First-principles data

[optB88-vdW//rev-vdW-DF2] the reaction CH3CH2CH2C* → CH3CH2CHC* + H* on Si-terminated hexagonal MoSi2(10-11) (remark: the same calculation in rev-vdW-DF2 missed its lab check): energy barrier for the surface reaction from the adsorbed initial state = 0.42 eV
[r2SCAN+rVV10] a-InGaZnO4 (6.9 OH/nm²), reaction O-H* + Ru(EtCp)2 → O-Ru(EtCp)* + EtCpH (Ru(EtCp)2 = bis(ethylcyclopentadienyl)ruthenium), supercell area of 1.16 nm² (remark: this method missed its lab check on barriers; crowded by its periodic images; one patch of a glass that a learned potential made; the slab has a lower form): surface reaction barrier starting from the adsorbed state = 1.93 eV